Computed values

When F at the Σ19 (116)[11̄0] symmetric tilt grain boundary in bcc W (one solute atom per 0.62 nm²) is calculated with PBEsol (remark: the same calculation in r2SCAN missed its lab check), the segregation energy at the preferred site with respect to the substitutional position in bulk W (negative = exothermic) is -3.75 eV.